Calculated properties

Calculations on tetragonal IrRuBa$_{2}$Si$_{2}$ in P-4m2 with r²SCAN+rVV10 yield a CIELAB lightness of 62, a CIELAB a* of 8, a CIELAB b* of -9 and a CIELAB chroma C* of 12.